Al₂ScCNO [R3̄m] by TASK → hole effective mass (harmonic mean over directions) 0.436 m_e
LuLiO₂ [I4₁/amd], biaxial ε_∥ = +0.75%, (110) plane by DFT (r2SCAN) → hole effective mass (harmonic mean over directions) 1.067 m_e, strain energy per atom 0.603 meV atom⁻¹, mean in-plane stress σ_∥ (positive = tensile) 1.541 GPa
C5H5NO3S [P21/c], at 3 GPa by r²SCAN+D3(BJ) (remark: doubtful) → hole effective mass (harmonic mean over directions) 6.655 m_e
tin selenide [P2₁/m] by rVV10 → hole effective mass (harmonic mean over directions) 0.175 m_e; vs experiment: SnSe (orthorhombic, distorted NaCl, Pnma): hole mass = 0.15 m_e
W₃Se₃S₂Te [Cm], under +2.25% shear between [100] and [010] by rev-vdW-DF2 → hole effective mass (harmonic mean over directions) 0.875 m_e, median optical transition energy E_med 3.849 eV, strain energy per atom 2.501 meV atom⁻¹, τ 1.731 GPa
Al₇PAs₂Sb₄ [R3m], at 2 gigapascals by r²SCAN+D4 → hole effective mass (harmonic mean over directions) 0.299 m_e
ScSbLa2O6 [R3] by DFT (r2SCAN) (remark: doubtful) → hole effective mass (harmonic mean over directions) 4.163 m_e
TaCo₂ScO₆ [R3] by hybrid DFT (HSE06) (remark: doubtful: the cells may be in different spin or electronic states, so their differences needn't come from the stated change) → hole effective mass (harmonic mean over directions) 5.548 m_e, maximum local spin moment 2.033 Bohr magnetons